Simulation summary

With r2SCAN+rVV10, we obtain for the band of the La-O stretch of OH bonded to La (one mode per cell) at the reacting site after the step La-O-H* + HfCl4 → La-O-HfCl3* + HCl (earlier: LaCp3 binds at O-H and loses Cp as CpH, then H2O replaces the grafted group's Cp with OH, releasing CpH (twice)) on α-cristobalite SiO2(101) with 4.9 single silanols per nm² (1.6 nm² cell) (remark: not checked against measurements; the product may have lower forms; less sure, as it couples to atoms that were held) an absolute IR intensity A per cell (E-field perpendicular to the surface) of 46 km/mol.